compound & symmetry & method & result \\
\hline
Fr$_{2}$HfH$_{6}$ & P-3m1, no. 164 & hybrid DFT (HSE06) & E$_{form}$ -0.12 eV atom⁻¹ \\
FeIr$_{2}$Rh & I-4m2, no. 119 & DFT-PBEsol & mean atomic volume 13.3 A^3/atom \\